{"formula": "SiO2(101) (α-cristobalite, 4.9 single silanols/nm²)", "case": "band of the symmetric C-H stretch of CH3 bonded to Si (3 modes per cell) at the reacting site after the step O-H* + SiMe3(NMe2) → O-SiMe3* + HNMe2, computational cell 1.6 nm² in area", "xc": "r2SCAN+rVV10", "remark": "the product may have lower forms", "mean internuclear distance r of the bonds taking part in the stretch [Å]": 1.095, "axial component of the bond's Cartesian interatomic force constant [eV/Å²]": 30.0}